Computed values

crystal; symmetry; case; method; remark; result
TaMoC2; Imm2; (100) surface, 4.4 Å film; vdW-DF2; doubtful: it includes the strain energy of another functional's geometry; specific surface energy 2.67 J m-2
HgGeN2; No. 156; substitutional Li on the Hg site (Li_{Hg}), 25% Li doping; PBEsol; -; electronic DOS in a window of about ±0.4 eV centered on the Fermi energy 0.238 states/eV per atom
HgZnSSe(11-20) slab; No. 156; 8.1-Å-thick slab; optB88-vdW; -; VBM depth below vacuum 6.04 eV
TaWS4; P-6m2; -; vdW-DF; doubtful; electronic DOS in a window of about ±0.4 eV centered on the Fermi energy 0.336 states/eV per atom
BaSrTa2O6; No. 123; substitutional Cl on the O site (Cl_{O}) (site 1 of 3), substituted fraction x = 1/24; SevenNet-0 (machine-learned potential); -; ΔE_sub 4.53 eV
CdO; Fm-3m; (001) surface, 14.1 Å film; WC; -; electron work function 4.97 eV
Ta3Mo3Al2C4; No. 156; substitutional Nb on the Mo site (Nb_{Mo}) (site 3 of 3), 11.1% Nb doping; rev-vdW-DF2; -; electronic DOS in a window of about ±0.4 eV centered on the Fermi energy 0.421 states/eV per atom
CuAlSe2; Amm2; sheet, 3 layers; PBE; -; electronic DOS in a window of about ±0.2 eV centered on the Fermi energy 0.198 states/eV per atom
CrNbS4; P-6m2; neutral S vacancy (next to 3 Cr), 24-atom cell; HSE03; -; "total spin magnetic moment of the cell 13.79 μB; maximum local spin moment 2.590 μB"
AgCd2AlTe4; Pmm2; neutral Al interstitial, 32-atom cell; r2SCAN+rVV10; -; electronic DOS in a window of about ±0.4 eV centered on the Fermi energy 0.114 states/eV per atom
NbSiC2; No. 160; neutral antisite Si on the C sublattice (Si_{C}) (next to 3 Nb and 1 Si), 28-atom supercell, elemental reference states; PET-OMAD-S (machine-learned potential); -; formation enthalpy 1.95 eV
Si2Sb3AsO14; No. 143; -; r²SCAN; -; effective mass of electrons 0.48 m_e
PtSeTe(11-20) slab; No. 156; 3.9-Å-thick slab; LDA; -; VBM depth below vacuum 5.02 eV
SnSi3C4; P-43m; Ga substituting for Sn, 1 in 8; LDA; doubtful; "total spin magnetic moment of the cell 0.274 μB; maximum local spin moment 0.013 μB"
AlSc2InN4; I4/mmm; S substituting for N (next to 1 Al, 1 In and 4 Sc), 1 in 16; SevenNet-0 (machine-learned potential); -; ΔE_sub 1.42 eV
Pt3S2Se4(010) slab; No. 12; 7.4-Å-thick slab; PBE; doubtful: it includes the strain energy of another functional's geometry; specific surface energy 0.98 J m-2